Formula  Symmetry  Case  Theory  DOS near E<sub>F</sub> (about ±0.2 eV) [states/eV per atom]  Maximum site-projected spin moment [μ_B]
Rh<sub>2</sub>CoAl<sub>3</sub>  P4/mmm  (101) slab, slab thickness = 11.1 Å  vdW-DF2  0.396  0.000